DFT results

Hf5Ga4 (space group P63/mcm) by optB88-vdW -> density of states within about 0.4 eV of the Fermi level 0.855 states/eV per atom
MnPt2 (space group Pnma) by BEEF-vdW -> density of states within about 0.4 eV of the Fermi level 0.661 states/eV per atom, largest spin moment on one atom 3.630 μB
Ir4CrV3Ta8 (space group Pm-3m) by PBEsol -> density of states within about 0.4 eV of the Fermi level 0.663 states/eV per atom
δ-MoN (space group P63mc), at 15 GPa by PBEsol -> density of states within about 0.4 eV of the Fermi level 0.402 states/eV per atom
Mo3VSe8 (space group Pmm2) by rVV10 -> density of states within about 0.4 eV of the Fermi level 0.381 states/eV per atom, shear modulus (Hill average) 28.26 GPa, Young's modulus (Hill average) 71.08 GPa, Poisson's ratio (Hill average) 0.258
NbMo2CrN4 (space group P3m1), P3m1 order with 4% unlike pairs by BEEF-vdW -> density of states within about 0.4 eV of the Fermi level 0.582 states/eV per atom, energy relative to the P3m1 order with 9% unlike pairs -2.285 meV/atom
PdNb2Ta8 (space group C2/m), +1.6% uniaxial strain along [010], other dimensions held by PBEsol -> density of states within about 0.4 eV of the Fermi level 0.971 states/eV per atom, energy relative to the unstrained cell 3.574 meV/atom, uniaxial stress, positive in tension 4.485 GPa
Hf3SnSe7Te (space group P3m1), +2.4% biaxial strain in the (0001) plane, other dimensions held by LAK (remark: doubtful: the average over energy may be far from the value at the Fermi level itself, and can even change the other way) -> density of states within about 0.4 eV of the Fermi level 0.108 states/eV per atom